{"compound": "LiCa2PuTe4", "space_group": "P2/m, monoclinic", "method": "r²SCAN+rVV10", "mean Bader basin volume (Li) [Å³]": 4.5, "mean Bader basin volume (Ca) [Å³]": 14.7, "mean Bader basin volume (Pu) [Å³]": 23.0, "mean Bader basin volume (Te) [Å³]": 47.8}
{"compound": "ThVO4Cl", "space_group": "C2/m, monoclinic", "method": "r²SCAN", "mean electron mass [m_e]": 3.30}
{"compound": "BiPa3S8", "space_group": "R-3m, rhombohedral", "method": "HSE", "calculated band gap [eV]": 0.73}
{"compound": "La4Co3CrO12", "space_group": "P-1, triclinic", "method": "r²SCAN+U", "electron mass (along c) [m_e]": 0.73, "electron mass (at 19° from [1−10]) [m_e]": 1.4, "electron mass (at 19° from [110]) [m_e]": 1.8}
{"compound": "C12H24CoN18O10", "space_group": "P-1, triclinic", "method": "r²SCAN+rVV10", "energy above hull [meV/atom]": 145, "cohesive energy [eV/atom]": 4.56, "density [g/cm³]": 1.71}
{"compound": "TcC4H6S4", "space_group": "C2/m", "method": "r²SCAN+rVV10", "energy of formation [eV/atom]": -0.14}
{"compound": "CaAl3Ge", "space_group": "I4mm, tetragonal", "method": "r²SCAN", "permittivity at 633 nm (ε1)": 4.1, "permittivity at 633 nm (ε2)": 24}
{"compound": "Rh3Pd2Pt4", "space_group": "C2/m, monoclinic", "method": "r²SCAN", "sizes of spin moments (with spin-orbit coupling, Rh) [μB]": 0.91, "sizes of spin moments (with spin-orbit coupling, Pd) [μB]": 0.40, "sizes of spin moments (with spin-orbit coupling, Pt) [μB]": 0.35, "net spin moment (with spin-orbit coupling) [μB per formula unit]": 4.77}
{"compound": "Cd2ZnTe3", "space_group": "Cc, monoclinic", "method": "r²SCAN+rVV10 shifted to the HSE06 gap", "refractive index at long wavelengths": 2.70, "electronic permittivity": 7.31, "refractive index at 589 nm": 3.05, "birefringence at long wavelengths": 0.011, "birefringence at 589 nm": 0.018, "onset of direct absorption at 1 per μm [eV]": 1.80}
{"compound": "K2Li2P2O7", "space_group": "C2/c, monoclinic", "method": "r²SCAN", "energy above hull [meV/atom]": 0.0, "cohesive energy [eV/atom]": 4.94, "density [g/cm³]": 2.60}
{"compound": "Cr2CoP3", "space_group": "Pm, monoclinic", "method": "r²SCAN", "largest spin moment within a sphere [μB]": 1.91}
{"compound": "LaNi9Si4", "space_group": "I4/mcm, tetragonal", "method": "r²SCAN", "shear modulus [GPa]": 69.9, "Young's modulus [GPa]": 187, "Poisson ratio": 0.34, "density [g/cm³]": 7.50, "hydrostatic bulk modulus [GPa]": 193, "universal anisotropy index": 0.30}
{"compound": "NbCoAu", "space_group": "I4mm, tetragonal", "method": "r²SCAN", "largest spin moment within a sphere [μB]": 1.37}
{"compound": "Ti2NiPdAu2Al2", "space_group": "P-4m2, tetragonal", "method": "r²SCAN", "nearest neighbours (Ti–Au) [Å]": 2.66, "nearest neighbours (Ti–Ni) [Å]": 2.66, "nearest neighbours (Au–Al) [Å]": 2.68, "nearest neighbours (Ni–Al) [Å]": 2.68, "nearest neighbours (Pd–Al) [Å]": 2.72}
{"compound": "Zr2BeAs", "space_group": "P21/m, monoclinic", "method": "r²SCAN", "absorption of a small sphere in water (400 to 700 nm) [μm²/μm³]": 13, "absorption of a small sphere in water (700 to 1350 nm) [μm²/μm³]": 6.3}
{"compound": "Ta2TeSe2", "space_group": "P21/m, monoclinic", "method": "r²SCAN", "colour CIELAB (L*)": 66, "colour CIELAB (a*)": -1, "colour CIELAB (b*)": -3, "colour CIELAB (C*)": 3}
{"compound": "Bi2InS4Cl", "space_group": "C2/m", "method": "r²SCAN+rVV10", "mean electron mass [m_e]": 0.28}
{"compound": "Ti2Cr3Mn", "space_group": "R-3m", "method": "r²SCAN", "energy of formation [eV/atom]": 0.04}
{"compound": "NaMg2In2Cl7", "space_group": "C2/m", "method": "r²SCAN+rVV10 shifted to the HSE06 gap", "refractive index at long wavelengths": 1.88, "electronic permittivity": 3.52, "refractive index at 589 nm": 1.94, "birefringence at long wavelengths": 0.014, "birefringence at 589 nm": 0.017, "Abbe number": 21}
{"compound": "NaCuCoO4", "space_group": "P2/m, monoclinic", "method": "r²SCAN+U", "states at the Fermi level [per eV per atom]": 0.41}
{"compound": "BiIn2CrS6", "space_group": "P21/m, monoclinic", "method": "r²SCAN+rVV10", "bulk modulus [GPa]": 30}
{"compound": "Ca4NiSn8", "space_group": "Pmm2, orthorhombic", "method": "r²SCAN", "energy of formation [eV/atom]": -0.45}
{"compound": "Ra2NiN2", "space_group": "I4/mmm, tetragonal", "method": "r²SCAN", "mean spins with what they induce (Ni) [μB]": 1.82}
{"compound": "Cs3ScSe3", "space_group": "C2/m", "method": "r²SCAN+rVV10", "energy above hull [meV/atom]": 0.0, "cohesive energy [eV/atom]": 3.75, "density [g/cm³]": 3.95}